A zinc atom occupying a copper lattice site in Cu₂B₂SSe₃ in No. 5 (1 in 8) was studied in WC (remark: doubtful: it includes the strain energy of another functional's geometry), where its energy of substitution equals 1.3 eV.
A cadmium atom occupying an indium lattice site (site 2 of 6) in In₆Se₅S in No. 156 (1 in 18) was studied in SevenNet-0+D3(BJ) (machine-learned potential), where its energy of substitution equals 0.6 eV.
A silicon atom occupying a phosphorus lattice site in LaPS in No. 62 (1 in 8) was studied in r²SCAN+D3(BJ)-ATM, where its energy of substitution equals 1.3 eV.
Within DFT (PBEsol), a rhenium atom occupying a manganese lattice site (12-fold site) in Mn₂₃C₆ in No. 225 (1 in 23) (remark: doubtful) is found to have an energy of substitution of 1.3 eV.
A titanium atom occupying a scandium lattice site in Sc₂Ni₃Zn in No. 194 (1 in 12) was studied in r2SCAN meta-GGA, where its energy of substitution equals 0.6 eV.
Within DFT (PBEsol), a magnesium atom occupying a silver lattice site in W₄Ag in No. 87 (1 in 5) is found to have an energy of substitution of -0.8 eV.
Within r2SCAN meta-GGA, Ru substituting for In in thortveitite-type In2Ge2O7 in C2/m (1 in 6) is found to have an energy of substitution of 3.4 eV.
Within DFT (PBEsol), Sn substituting for Sb (next to 1 Al, 2 Ga and 1 In) in InGa4AlSb6 in P2 (1 in 24) (remark: doubtful) is found to have an energy of substitution of 0.6 eV.
C substituting for S in TiS in P-6m2 (1 in 27) was studied in r²SCAN+SOC, where its energy of substitution equals 3.2 eV.
An oxygen atom occupying a nitrogen lattice site (site 3 of 8) in GaAl₃B₄N₈ in No. 8 (1 in 16) was studied in r2SCAN meta-GGA (remark: doubtful: the cells may differ in a second way, such as a distortion that only some of them made, so their differences needn't come from the stated change), where its energy of substitution equals 0.4 eV.
Within PET-OMat-S (machine-learned potential), a strontium atom occupying an indium lattice site in rocksalt InSe in No. 225 (1 in 16) is found to have an energy of substitution of -2.6 eV.
A phosphorus atom occupying an arsenic lattice site in Na₂RaAs₂ in No. 139 (1 in 18) was studied in r2SCAN meta-GGA, where its energy of substitution equals 0.2 eV.
Ge substituting for Sb (site 2 of 2) in GaAl3P2Sb2 in Cm (1 in 12) was studied in HSE06 hybrid DFT (remark: doubtful: it includes the strain energy of another functional's geometry), where its energy of substitution equals 1.1 eV.
Within r2SCAN meta-GGA, a niobium atom occupying a vanadium lattice site (6-fold site) in V₃Mo₃B₄ in No. 5 (1 in 9) is found to have an energy of substitution of 0.2 eV.
Sn substituting for Ga (next to 3 Cu and 3 Ni) in Zr2Ni3CuGa2 in P3m1 (1 in 8) was studied in PET-MAD-S 1.6 (machine-learned potential), where its energy of substitution equals 0.4 eV.
A tellurium atom occupying a phosphorus lattice site (4-fold site) in MgP₄ in No. 2 (1 in 24) was studied in SG4, where its energy of substitution equals 1.0 eV.
A nitrogen atom occupying a carbon lattice site in Ta₄NbC₄ in No. 87 (1 in 16) was studied in r²SCAN+rVV10, where its energy of substitution equals -0.9 eV.
A strontium atom occupying a potassium lattice site (12-fold site) in K₈Na₃Tl₁₃ in No. 166 (1 in 8) was studied in r2SCAN meta-GGA, where its energy of substitution equals -0.4 eV.
A selenium atom occupying a sulfur lattice site in a sheet of CoTeS (1 in 12) was studied in HSE06 hybrid DFT, where its energy of substitution equals 0.0 eV.
Within PET-OMat-S (machine-learned potential), an aluminum atom occupying a zinc lattice site in Sr₃ZnN in No. 166 (1 in 7) is found to have an energy of substitution of 0.0 eV.
Within TPSS, a zinc atom occupying a nickel lattice site (6-fold site) in Ti₄Ni₇Ge₆ in No. 229 (1 in 14) (remark: doubtful: it includes the strain energy of another functional's geometry) is found to have an energy of substitution of 1.8 eV.
Within r2SCAN meta-GGA, a nickel atom occupying a ruthenium lattice site in RuN₂ in No. 58 (1 in 8) is found to have an energy of substitution of 0.1 eV.
Within DFT (PBEsol), an aluminum atom occupying a gallium lattice site (site 1 of 2) in ordered In₀.₇₅Ga₀.₂₅As in No. 8 (1 in 6) is found to have an energy of substitution of -0.3 eV.
Cu substituting for Ni in NiGe in P4/nmm (1 in 16) was studied in PET-OMat-S (machine-learned potential), where its energy of substitution equals 0.8 eV.